Simulation summary

Calculations on a W interstitial defect in zinc-blende ZnSe in F-43m, cubic (optimal growth conditions for doping, W at 0 eV on a chemical-potential scale where the pure element is 0) with r2SCAN with HSE06 band edges (remark: a lower state may be missing; an unsure finite-size correction; not checked against measurements) yield a formation energy with Fermi level at valence band top (charge +4) of 3.00 eV and a formation energy with Fermi level at valence band top (charge +3) of 2.10 eV.

Calculations on interstitial Ta in rhombohedral YOF in R-3m (in the growth that favours it most, with chemical potentials relative to the elements of 0 eV for Ta) with r2SCAN with HSE06 band edges (remark: a lower state may be missing; not checked against measurements) yield a formation energy with Fermi level at valence band top (charge +2) of -2.23 eV and a formation energy with Fermi level at valence band top (charge +1) of 1.66 eV.

With r2SCAN with HSE06 band edges, we obtain for interstitial N in α-AlF3 in R-3c (in the growth that favours it most, with chemical potentials relative to the elements of -1.03 eV for N) (remark: a lower state may be missing; not checked against measurements) a formation energy with Fermi level at valence band top (charge +2) of 2.61 eV, a formation energy with Fermi level at valence band top (charge +1) of 3.61 eV, a formation energy with Fermi level at valence band top (charge 0) of 6.58 eV, a formation energy with Fermi level at valence band top (charge -1) of 13.63 eV, a formation energy with Fermi level at valence band top (charge -2) of 22.53 eV and a formation energy with Fermi level in mid gap of 6.58 eV.

With r2SCAN with HSE06 band edges, we obtain for a Mo interstitial defect in ordered PbZr0.5Ti0.5O3 in R3m, rhombohedral (optimal growth conditions for doping, Mo at -1.9 eV on a chemical-potential scale where the pure element is 0) (remark: a lower state may be missing; an unsure finite-size correction; not checked against measurements) a formation energy with Fermi level at valence band top (charge +6) of -7.45 eV.

With r2SCAN with HSE06 band edges, we obtain for B incorporated on the O sublattice in anatase titanium(IV) oxide (optimal growth conditions for doping, B at -0.57 eV and O at -3.89 eV on a chemical-potential scale where the pure elements are 0) (remark: an unsure finite-size correction; not checked against measurements) a formation energy with Fermi level at valence band top (charge +5) of -15.72 eV and a formation energy with Fermi level in mid gap of -6.64 eV.

Calculations on Bi incorporated on the Si sublattice in α-trisilicon tetranitride (6c site, 4 N neighbors, mean distance 1.74 Å, chemical potentials giving the lowest formation energy: Δμ(Bi) = 0 eV, Δμ(Si) = -1.6 eV (elemental references)) with r2SCAN with HSE06 band edges + a polaron self-interaction correction (remark: not converged with the cell's size; not checked against measurements) yield a formation energy with Fermi level at valence band top (charge 0) of 6.19 eV.

Calculations on Li on B's site in h-BN in P63/mmc (in the growth that favours it most, with chemical potentials relative to the elements of -0.68 eV for Li and -1.77 eV for B) with r2SCAN+rVV10 with HSE06 band edges (remark: not converged with the cell's size; not checked against measurements) yield a formation energy with Fermi level at valence band top (charge 0) of 5.39 eV, a formation energy with Fermi level at valence band top (charge -1) of 8.01 eV and a formation energy with Fermi level in mid gap of 5.26 eV.

Calculations on Al incorporated on the Mo sublattice in 2H-moly disulfide in P6_3/mmc, hexagonal (optimal growth conditions for doping, Al at -3.15 eV and Mo at -2.97 eV on a chemical-potential scale where the pure elements are 0) with r2SCAN+rVV10 with HSE06 band edges (remark: a lower state may be missing; not checked against measurements) yield a formation energy with Fermi level at valence band top (charge -2) of 4.66 eV and a formation energy with Fermi level at valence band top (charge -3) of 6.08 eV.

With r2SCAN+rVV10 with HSE06 band edges, we obtain for I incorporated on the Te sublattice in α-germanium(II) telluride (optimal growth conditions for doping, I at -1.06 eV and Te at -0.08 eV on a chemical-potential scale where the pure elements are 0) (remark: not checked against measurements) a formation energy with Fermi level at valence band top (charge +1) of 1.17 eV and a formation energy with Fermi level in mid gap of 1.53 eV.

With r2SCAN+rVV10 with HSE06 band edges, we obtain for C on Al's site in AlSb in F-43m (in the growth that favours it most, with chemical potentials relative to the elements of 0 eV for C and -0.48 eV for Al) (remark: not checked against measurements) a formation energy with Fermi level at valence band top (charge +1) of 3.63 eV, a formation energy with Fermi level at valence band top (charge 0) of 4.32 eV, a formation energy with Fermi level at valence band top (charge -1) of 5.43 eV, a formation energy with Fermi level at valence band top (charge -2) of 7.49 eV, a formation energy with Fermi level at valence band top (charge -3) of 9.46 eV and a formation energy with Fermi level in mid gap of 4.32 eV.

With r2SCAN with HSE06 band edges, we obtain for B incorporated on the Ga sublattice in zinc-blende gallium monoarsenide (optimal growth conditions for doping, B at -0.24 eV and Ga at -0.9 eV on a chemical-potential scale where the pure elements are 0) (remark: the defect may not keep this charge in a larger cell; not checked against measurements) a formation energy with Fermi level at valence band top (charge -1) of 3.17 eV.

Calculations on interstitial Na in CaF2 in Fm-3m (in the growth that favours it most, with chemical potentials relative to the elements of 0 eV for Na) with r2SCAN with HSE06 band edges (remark: a lower state may be missing; not checked against measurements) yield a formation energy with Fermi level at valence band top (charge +1) of -5.71 eV, a formation energy with Fermi level at valence band top (charge -1) of 12.26 eV and a formation energy with Fermi level in mid gap of -0.99 eV.

Calculations on interstitial F in monoclinic ZrO2 in P21/c (in the growth that favours it most, with chemical potentials relative to the elements of -2.81 eV for F) with r2SCAN with HSE06 band edges (remark: a lower state may be missing; the guest may have taken a host atom's site; not checked against measurements) yield a formation energy with Fermi level at valence band top (charge +3) of -0.99 eV and a formation energy with Fermi level at valence band top (charge +1) of 0.41 eV.

Calculations on Ru incorporated on the Sr sublattice in tausonite (strontium titanium trioxide) (Δμ_i = 0 for all elements, relative to the elemental phases) with HSE06 (remark: a hybrid suits this metal reservoir poorly; not checked against measurements) yield a formation energy with Fermi level at valence band top (charge -1) of 10.14 eV and a formation energy with Fermi level at valence band top (charge -2) of 13.43 eV.

With r2SCAN with HSE06 band edges, we obtain for an Au interstitial defect in rock-salt magnesium monoxide (optimal growth conditions for doping, Au at 0 eV on a chemical-potential scale where the pure element is 0) (remark: a lower state may be missing; an unsure finite-size correction; not checked against measurements) a formation energy with Fermi level at valence band top (charge +3) of 5.42 eV and a formation energy with Fermi level at valence band top (charge +2) of 6.25 eV.

With r2SCAN with HSE06 band edges, we obtain for Ge incorporated on the Ga sublattice in monoclinic gallium sesquioxide (Wyckoff position 4i, 4-fold coordinated by O at 1.85 Å on average, chemical potentials chosen to minimize the formation energy, μ_Ge = 0 eV and μ_Ga = -1.13 eV referenced to the elements) (remark: not checked against measurements) a formation energy with Fermi level at valence band top (charge +1) of -3.12 eV and a formation energy with Fermi level in mid gap of -1.03 eV.

Calculations on a Ti interstitial defect in ordered Ga0.125Al0.875N in Cm, monoclinic (alloy with ordered site occupancies, growth conditions best suited to forming the defect, μ_Ti − μ_Ti(elemental) = -2.6 eV) with r2SCAN with HSE06 band edges (remark: a lower state may be missing; an unsure finite-size correction; not checked against measurements) yield a formation energy with Fermi level at valence band top (charge +4) of -0.59 eV and a formation energy with Fermi level at valence band top (charge +3) of 0.54 eV.

With r2SCAN+rVV10 with HSE06 band edges + a hydrogenic model with r2SCAN's band mass, we obtain for P incorporated on the Se sublattice in 2H-tungsten(IV) selenide (optimal growth conditions for doping, P at -0.39 eV and Se at -0.68 eV on a chemical-potential scale where the pure elements are 0) (remark: not checked against measurements) a formation energy with Fermi level at valence band top (charge 0) of 1.22 eV.

Calculations on Re incorporated on the Hf sublattice in ferroelectric orthorhombic hafnium(IV) oxide (optimal growth conditions for doping, Re at 0 eV and Hf at -6.41 eV on a chemical-potential scale where the pure elements are 0) with r2SCAN with HSE06 band edges (remark: not checked against measurements) yield a formation energy with Fermi level at valence band top (charge +3) of -4.71 eV, a formation energy with Fermi level at valence band top (charge +2) of -3.18 eV, a formation energy with Fermi level at valence band top (charge +1) of -1.37 eV, a formation energy with Fermi level at valence band top (charge 0) of 1.64 eV, a formation energy with Fermi level at valence band top (charge -1) of 5.86 eV and a formation energy with Fermi level at valence band top (charge -2) of 10.56 eV.

With r2SCAN with HSE06 band edges, we obtain for B incorporated on the O sublattice in ordered Hf0.5Zr0.5O2 in Cmmm, orthorhombic (Wyckoff 4j, CN = 2 (Hf) + 1 (Zr), ⟨d⟩ = 2.10 Å, best-case growth for this defect, μ − μ(element) = -0.18 eV for B and -4.2 eV for O) (remark: the host itself is unstable; the chemical potentials are unsure; not checked against measurements) a formation energy with Fermi level at valence band top (charge +4) of -9.79 eV, a formation energy with Fermi level at valence band top (charge +3) of -6.82 eV, a formation energy with Fermi level at valence band top (charge +2) of -2.49 eV, a formation energy with Fermi level at valence band top (charge +1) of 1.62 eV, a formation energy with Fermi level at valence band top (charge 0) of 5.56 eV and a formation energy with Fermi level at valence band top (charge -1) of 9.48 eV.

Calculations on B incorporated on the In sublattice in IGZO in R3m, rhombohedral (optimal growth conditions for doping, B at -2.19 eV and In at -0.02 eV on a chemical-potential scale where the pure elements are 0) with r2SCAN with HSE06 band edges (remark: not checked against measurements) yield a formation energy with Fermi level at valence band top (charge +2) of 1.68 eV, a formation energy with Fermi level at valence band top (charge 0) of 2.96 eV and a formation energy with Fermi level in mid gap of 2.96 eV.

Calculations on O incorporated on the P sublattice in ZB indium monophosphide (optimal growth conditions for doping, O at -3.3 eV and P at -0.71 eV on a chemical-potential scale where the pure elements are 0) with r2SCAN+rVV10 with HSE06 band edges (remark: not converged with the cell's size; not checked against measurements) yield a formation energy with Fermi level at valence band top (charge 0) of 1.94 eV.

With r2SCAN with HSE06 band edges, we obtain for Cr incorporated on the C sublattice in 4H-carborundum in P6_3mc, hexagonal (Wyckoff 2a site with 4 Si neighbours, mean distance 1.89 Å, under the most favourable growth conditions, Δμ_Cr = -0.15 eV and Δμ_C = -0.27 eV relative to the elemental phases) (remark: the defect may not keep this charge in a larger cell; an unsure finite-size correction; not checked against measurements) a formation energy with Fermi level at valence band top (charge +4) of 3.77 eV.

With r2SCAN+rVV10 with HSE06 band edges, we obtain for a Ti interstitial defect in monoclinic diarsenic triselenide (optimal growth conditions for doping, Ti at -3.47 eV on a chemical-potential scale where the pure element is 0) (remark: a lower state may be missing; not checked against measurements) a formation energy with Fermi level at valence band top (charge +3) of 0.32 eV, a formation energy with Fermi level at valence band top (charge +2) of 0.80 eV, a formation energy with Fermi level at valence band top (charge +1) of 1.95 eV, a formation energy with Fermi level at valence band top (charge 0) of 2.42 eV, a formation energy with Fermi level at valence band top (charge -1) of 4.03 eV and a formation energy with Fermi level at valence band top (charge -2) of 5.42 eV.

With r2SCAN with HSE06 band edges, we obtain for Gd incorporated on the Si sublattice in silicon carbodiimide nitride in Aea2, orthorhombic (growth conditions Δμ_Gd = -4.99 eV and Δμ_Si = -2.98 eV, measured from the elemental solids or gases) (remark: the host itself is unstable; the chemical potentials are unsure; not converged with the cell's size; an unsure finite-size correction; the guest's 4f shell is frozen; not checked against measurements) a formation energy with Fermi level at valence band top (charge +3) of 3.45 eV.

Calculations on an As interstitial defect in hexagonal indium mononitride (with Δμ_As = -0.78 eV relative to the elemental phase) with r2SCAN with HSE06 band edges + a hydrogenic model with r2SCAN's band mass (remark: an unsure finite-size correction; a lower state may be missing; not checked against measurements) yield a formation energy with Fermi level at valence band top (charge +2) of 2.73 eV, a formation energy with Fermi level at valence band top (charge +1) of 3.38 eV and a formation energy with Fermi level at valence band top (charge 0) of 4.05 eV.

With r2SCAN+rVV10 with HSE06 band edges, we obtain for P on Mo's site in 2H-MoSe2 in P63/mmc (in the growth that favours it most, with chemical potentials relative to the elements of -0.17 eV for P and -2.26 eV for Mo) (remark: not checked against measurements) a formation energy with Fermi level at valence band top (charge 0) of 2.49 eV, a formation energy with Fermi level at valence band top (charge -1) of 3.00 eV, a formation energy with Fermi level at valence band top (charge -2) of 4.43 eV, a formation energy with Fermi level at valence band top (charge -3) of 6.23 eV and a formation energy with Fermi level in mid gap of 2.31 eV.

With HSE06, we obtain for a Mo interstitial defect in hexagonal lanthanum sesquioxide (Δμ_i = 0 for all elements, relative to the elemental phases) (remark: a lower state may be missing; an unsure finite-size correction; a hybrid suits this metal reservoir poorly; not checked against measurements) a formation energy with Fermi level at valence band top (charge +6) of -10.63 eV.

Calculations on a H interstitial defect in zinc-blende aluminum monophosphide (optimal growth conditions for doping, H at -0.71 eV on a chemical-potential scale where the pure element is 0) with r2SCAN with HSE06 band edges (remark: not checked against measurements) yield a formation energy with Fermi level at valence band top (charge +1) of 0.83 eV, a formation energy with Fermi level at valence band top (charge -1) of 3.62 eV and a formation energy with Fermi level in mid gap of 1.97 eV.

Calculations on W on Pb's site in tetragonal PbTiO3 in P4mm (in the growth that favours it most, with chemical potentials relative to the elements of -1.73 eV for W and 0 eV for Pb) with r2SCAN with HSE06 band edges (remark: not checked against measurements) yield a formation energy with Fermi level at valence band top (charge +4) of -3.32 eV, a formation energy with Fermi level at valence band top (charge +3) of -2.33 eV, a formation energy with Fermi level at valence band top (charge +2) of -0.32 eV and a formation energy with Fermi level in mid gap of 2.26 eV.

With r2SCAN+rVV10 with HSE06 band edges, we obtain for Cr incorporated on the In sublattice in ordered In0.75Al0.25As in P-43m, cubic (atomically ordered alloy, growth limit most favourable to defect formation, chromium and indium chemical potentials of -0.08 and 0 eV, respectively, measured from the elements) (remark: the defect may not keep this charge in a larger cell; not checked against measurements) a formation energy with Fermi level at valence band top (charge +2) of 1.75 eV.

Calculations on W on Li's site in ferroelectric LiTaO3 in R3c (in the growth that favours it most, with chemical potentials relative to the elements of 0 eV for W and -2.28 eV for Li) with r2SCAN with HSE06 band edges (remark: an unsure finite-size correction; not checked against measurements) yield a formation energy with Fermi level at valence band top (charge +5) of -15.86 eV and a formation energy with Fermi level in mid gap of -2.26 eV.